DFT results

Sr3Pd4Bi2 in C2/m / r2SCAN+rVV10 / formation energy: -0.71 eV/atom
LaMn2Rh3 in P6/mmm / r²SCAN / formation energy: -0.48 eV/atom
Y2Co2Al in Cmmm / r²SCAN / formation energy: -0.24 eV/atom
C10H10Br2HgN6O2 in P-1 / r2SCAN+rVV10 / formation energy: -0.21 eV/atom
TlRaVS4 in P21/m / r2SCAN+rVV10 / formation energy: -1.31 eV/atom
Y2SbTe in P4/mmm / r2SCAN+rVV10 / formation energy: -1.52 eV/atom
PtCu7 in Fm-3m / r²SCAN / formation energy: -0.09 eV/atom
Bi7ScTi6O24 in P1 / r²SCAN / formation energy: -2.45 eV/atom
RbLi2AsS4 in I-42m / r²SCAN / formation energy: -0.99 eV/atom
Cs2CeCu2Se4 in C2/m / r2SCAN+rVV10 / formation energy: -1.29 eV/atom
Sr2CaF7 in C2/m / r²SCAN / formation energy: -3.76 eV/atom
nickel(II) molybdate in P21/c / r2SCAN+U / formation energy: -1.71 eV/atom [observed: NiMoO4 (C2/m): formation enthalpy = -251.3 kcal/mol (298 K)]
Ti3Co4Ga in R-3m / r²SCAN / formation energy: -0.46 eV/atom
Sc3AuO in I4/mcm / r²SCAN / formation energy: -1.79 eV/atom
NiCu in Pnma / r²SCAN / formation energy: 0.08 eV/atom
CeFeSi in P4/nmm / r²SCAN / formation energy: -0.47 eV/atom
LiV2Br8 in C2/m / r2SCAN+U+rVV10 / formation energy: -0.97 eV/atom
ScZrCu10 in Pmmm / r²SCAN / formation energy: -0.10 eV/atom
C9H8Cl3NO2 in P-1 / r2SCAN+rVV10 / formation energy: -0.30 eV/atom
lanthanum sulfofluoride in P-6m2 / r²SCAN / formation energy: -3.39 eV/atom
BaPdCm2O5 in P4/mbm / r²SCAN / formation energy: -2.79 eV/atom
PmTb3S6 in P21/m / r²SCAN / formation energy: -2.41 eV/atom
Sc3P2Se in P63/mmc / r²SCAN / formation energy: -1.82 eV/atom
Mn5FeO12 in C2/m / r2SCAN+U+rVV10 / formation energy: -1.66 eV/atom